Relaxed structures from a DFT study of Ir on In's site in InP (F-43m)

They can include metastable forms, forms that only their symmetry keeps from distorting, and reference structures, such as a clean host or a free molecule. Many lattices were held, and may come from another functional. Learned potentials proposed many of the starting structures, and made any amorphous part.

A supercell with the defect (107 In, 1 Ir and 108 P atoms, charge +2), relaxed in r2SCAN:
216
Lattice="0 0 17.7201 0 17.7203 0 -17.7203 0 0" pbc="T T T"
In -11.792 0 0.001
In -5.93 0 0
In -2.929 2.929 0.039
In -8.86 2.956 0
In -5.889 5.889 0.002
In 0 5.93 0
In -14.764 8.861 0.001
In -8.859 8.859 -0.001
In -2.956 8.86 0.001
In -11.831 11.831 0.002
In 0.001 11.792 0.001
In -14.791 14.792 0.033
In -8.861 14.764 0.001
Ir -17.715 17.714 0.006
P -16.408 1.322 1.311
P -1.322 16.408 1.312
P -10.332 1.478 1.478
P -4.441 1.472 1.473
P -13.325 4.396 1.475
P -7.382 4.429 1.474
P -1.472 4.441 1.473
P -16.242 7.388 1.478
P -10.347 7.374 1.473
P -4.429 7.382 1.474
P -13.292 10.339 1.474
P -7.374 10.347 1.473
P -1.478 10.333 1.478
P -16.249 13.282 1.471
P -10.34 13.292 1.474
P -4.396 13.324 1.475
P -13.282 16.249 1.471
P -7.388 16.242 1.478
In -2.934 0.035 2.933
In -11.815 2.948 2.949
In -0.036 2.933 2.933
In -14.772 5.906 2.949
In -2.948 11.815 2.949
In -17.687 14.791 2.929
In -5.907 14.772 2.949
In -14.792 17.687 2.929
In -8.861 0 2.957
In -5.918 2.963 2.963
In -8.861 5.906 2.953
In -2.963 5.918 2.963
In -11.815 8.86 2.953
In -5.906 8.861 2.953
In 0.001 8.861 2.957
In -14.758 11.805 2.961
In -8.861 11.815 2.953
In -11.805 14.759 2.961
P -13.327 1.473 4.393
P -7.382 1.473 4.429
P -1.472 1.471 4.441
P -16.246 4.396 4.396
P -10.343 4.425 4.426
P -4.43 4.43 4.431
P -13.295 7.378 4.425
P -7.384 7.384 4.428
P -1.473 7.382 4.429
P -16.246 10.34 4.428
P -10.337 10.337 4.427
P -4.425 10.343 4.425
P -13.29 13.29 4.43
P -7.379 13.295 4.425
P -1.474 13.327 4.394
P -16.249 16.249 4.438
P -10.34 16.246 4.428
P -4.396 16.245 4.396
In -5.89 0.004 5.891
In 0.001 -0.001 5.928
In -14.772 2.948 5.905
In -8.862 2.953 5.907
In -2.963 2.963 5.917
In -11.815 5.906 5.906
In -5.91 5.91 5.91
In -0.003 5.89 5.891
In -14.768 8.861 5.905
In -8.861 8.861 5.906
In -2.953 8.862 5.907
In -17.718 11.831 5.889
In -11.811 11.811 5.909
In -5.907 11.814 5.906
In -14.758 14.759 5.915
In -8.861 14.768 5.905
In -2.948 14.772 5.905
In -11.831 17.718 5.889
P -16.242 1.478 7.388
P -10.347 1.47 7.373
P -4.429 1.473 7.382
P -13.295 4.425 7.377
P -7.384 4.426 7.384
P -1.473 4.429 7.382
P -16.248 7.374 7.373
P -10.338 7.382 7.382
P -4.426 7.384 7.384
P -13.293 10.337 7.384
P -7.383 10.338 7.382
P -1.47 10.347 7.373
P -16.246 13.292 7.381
P -10.337 13.293 7.384
P -4.425 13.295 7.377
P -13.292 16.246 7.381
P -7.374 16.248 7.373
P -1.478 16.242 7.388
In -14.764 -0.001 8.859
In -8.86 0.002 8.861
In -2.956 -0.001 8.86
In -11.814 2.953 8.858
In -5.906 2.953 8.862
In 0 2.956 8.86
In -14.768 5.906 8.859
In -8.86 5.907 8.86
In -2.953 5.906 8.862
In -11.814 8.861 8.86
In -5.907 8.86 8.86
In -0.002 8.86 8.86
In -14.767 11.815 8.86
In -8.861 11.814 8.859
In -2.953 11.814 8.858
In -11.815 14.768 8.86
In -5.906 14.767 8.859
In 0.001 14.764 8.859
P -13.291 1.473 10.338
P -7.373 1.471 10.347
P -1.478 1.478 10.332
P -16.247 4.429 10.338
P -10.336 4.427 10.336
P -4.425 4.425 10.343
P -13.293 7.384 10.336
P -7.382 7.382 10.338
P -1.47 7.373 10.347
P -16.248 10.347 10.346
P -10.338 10.338 10.338
P -4.427 10.336 10.336
P -13.295 13.295 10.342
P -7.384 13.293 10.336
P -1.473 13.291 10.338
P -16.242 16.242 10.332
P -10.347 16.248 10.346
P -4.429 16.246 10.338
In -11.83 0.004 11.83
In 0 0 11.791
In -2.948 2.948 11.816
In -14.758 2.963 11.802
In -8.858 2.953 11.814
In -17.718 5.889 11.831
In -11.81 5.91 11.81
In -5.906 5.906 11.814
In -14.768 8.861 11.814
In -8.86 8.86 11.814
In -2.953 8.858 11.814
In -11.814 11.814 11.814
In -5.91 11.81 11.81
In -0.004 11.83 11.83
In -14.771 14.772 11.814
In -8.861 14.767 11.814
In -2.963 14.758 11.802
In -5.889 17.718 11.832
P -16.247 1.472 13.279
P -10.338 1.474 13.291
P -4.392 1.472 13.328
P -13.29 4.43 13.29
P -7.377 4.425 13.295
P -1.472 4.392 13.328
P -16.247 7.382 13.291
P -10.336 7.384 13.294
P -4.425 7.377 13.295
P -13.295 10.343 13.295
P -7.384 10.336 13.294
P -1.474 10.338 13.291
P -16.245 13.325 13.324
P -10.343 13.295 13.295
P -4.431 13.29 13.29
P -13.324 16.246 13.324
P -7.382 16.247 13.291
P -1.472 16.247 13.279
In -14.787 0.036 14.786
In -8.86 0 14.764
In -17.681 2.929 14.791
In -5.904 2.948 14.772
In -11.803 2.963 14.757
In -14.758 5.918 14.757
In -8.858 5.906 14.767
In -2.948 5.904 14.772
In -11.814 8.862 14.768
In -5.906 8.858 14.767
In 0 8.86 14.764
In -14.772 11.815 14.772
In -8.862 11.813 14.767
In -2.963 11.803 14.757
In -11.815 14.772 14.772
In -5.918 14.758 14.757
In -0.036 14.788 14.786
In -2.929 17.682 14.791
P -13.28 1.472 16.248
P -7.388 1.479 16.241
P -16.247 4.441 16.248
P -10.338 4.429 16.247
P -4.392 4.392 16.248
P -13.291 7.382 16.247
P -7.373 7.373 16.25
P -1.478 7.388 16.242
P -16.242 10.333 16.242
P -4.429 10.338 16.247
P -13.327 13.327 16.247
P -7.382 13.291 16.247
P -1.472 13.28 16.248
P -10.332 16.242 16.242
P -4.441 16.248 16.248
P -10.347 10.347 16.25
P -1.305 1.306 16.414
P -16.408 16.409 16.398
In -14.787 2.934 17.684
In -11.83 5.89 17.717
In -5.891 11.83 17.717
In -2.935 14.787 17.684
